Simulation summary

We ran r2SCAN meta-GGA on CuZr2C (No. 63) and found that its volume is 16 Å³ per atom.